When a HfRu/AlGaSb2(110) stack is calculated with r2SCAN with HSE06 band edges (remark: this method failed its lab check), the barrier height ΦBn is 0.14 eV and the barrier height ΦBp is 0.70 eV.

We ran r2SCAN+rVV10 on a Zr3GeO8(101) (I-42m)/MoTe2(0001) (P63/mmc) junction and found that its W_sep is 0.49 J/m^2, its minimum interfacial distance is 3.03 angstrom and its interface dipole barrier is 0.19 eV.

When the crystalline RuTi–Al2O3 interface, interfacial oxygen 7 nm⁻² is calculated with DFT-r2SCAN (remark: a learned potential made the glass), the work function of the separated electrode is 4.594 eV and the work per unit area to separate the interface without relaxation is 2.888 J/m^2.

We ran r2SCAN+rVV10 with HSE06 band edges on a Bi2Te3/InSe heterobilayer (remark: this method failed a lab check: barrier for holes) and found that its ΔEv (InSe relative to Bi2Te3) is -0.809 eV.

When Au(111) deposited on MgSiN2(010) (β-NaFeO2 type) is calculated with r2SCAN+rVV10, the interface distance d_int is 2.14 angstrom.

We ran dielectric-dependent PBE0 on amorphous Ta0.9Y0.1O2.4 on monolayer WS2 (remark: a learned potential made the glass; this method failed its lab check) and found that its calculated gate dielectric bandgap is 5.567 eV.

When YAs on SiGe(110) is calculated with DFT-r2SCAN, the interface energy is 1.04 J/m^2.

When I-42m Zr3GeO8(001) on Im-3m Nb(100) is calculated with r2SCAN+rVV10 (remark: this method missed its lab check), the static εzz of the film (z along the normal) is 15.7.

We ran r2SCAN+rVV10 on a Co(100) (Fm-3m)/BaO(100) (Fm-3m) junction (remark: this method failed a lab check: work of separation) and found that its W_sep is 0.74 J/m^2.

We ran r2SCAN+rVV10 with HSE06 band edges on Au(111) deposited on CuAlO2(01−12) (delafossite type) and found that its barrier height ΦBn is 2.04 eV.

We ran r2SCAN+rVV10 with HSE06 band edges on I-42d CuInS2(110) on Pnma Sb2S3(100) and found that its ΔEv (CuInS2 relative to Sb2S3) is 0.61 eV and its ΔEc (CuInS2 relative to Sb2S3) is 0.01 eV.

We ran r2SCAN+rVV10 with HSE06 band edges on In(101) deposited on BP(110) (zinc blende type) and found that its barrier height ΦBn is 1.45 eV.

We ran DFT-r2SCAN on the largely disordered Sr3Ir–Al2O3 interface, interfacial oxygen 2 nm⁻² (remark: a learned potential made the glass; this method failed its lab check) and found that its effective work function is 3.057 eV.

When a CaGe/In2AsP(110) stack is calculated with DFT-r2SCAN, the interface energy is -0.36 J/m^2.

We ran DFT-r2SCAN on interfacial Sb_Si in the abrupt model of SiO2 on Si(110) (sheet concentration of 0.8×10¹⁴ atoms/cm²) (remark: a nearly equal site gives another shift; includes band bending; an idealized interface; this method failed its lab check) and found that its ΔV_dopant (electron energy, SiO2 − Si) is -0.52 eV.

When a Zr3Al3C5(0001) (P63/mmc)/MoS2(0001) (R3m) junction is calculated with r2SCAN+rVV10 (remark: this method failed a lab check: work of separation), the W_sep is 1.72 J/m^2.